With r2SCAN+D4, we obtain for the Zn_In defect in monoclinic InNaRb2I4 (P2/m) (1/4 substitution) (remark: doubtful: it includes the strain energy of another functional's geometry) a substitution energy of 1.5 eV. With AM05, we obtain for the tetragonal Cu3Au2(101) surface (I4/mmm) (9.0 Å thick film) a work function of 4.5 eV. Calculations on the H_O defect (next to 2 Cu) in orthorhombic CuSr2O3 (Immm) (3.7% H doping) with r2SCAN meta-GGA yield a lattice constant a of 3.512 Å, a lattice constant b of 3.913 Å, a lattice constant c of 12.63 Å, a mean distance from the doped site to its 2 nearest neighbours of 1.854 Å and a change in volume per atom of -0.050 %. Calculations on the tetragonal Zn3Ti2Hf(101) surface (P4/mmm) (12.0 Å thick film) with HSE06 hybrid DFT yield a calculated band gap of 0.0 eV.